{"compound": "CdGa₄Sb₄Se", "space_group": "R3m", "method": "GW (G0W0 from r2SCAN)", "theoretical direct gap Eg^dir [eV]": 0.74, "QP weight at the VBM": 0.75, "QP renormalization factor Z_CBM": 0.76, "theoretical band gap with SOC [eV]": 0.53, "theoretical spin-orbit-corrected direct band-gap energy [eV]": 0.53}
{"compound": "PdTe2Se4", "space_group": "Cmmm", "method": "r2SCAN+rVV10", "n(Se 4p) per atom summed over filled states": 4.3, "centroid of the occupied Se 4p PDOS (EF = 0) [eV]": -3.63}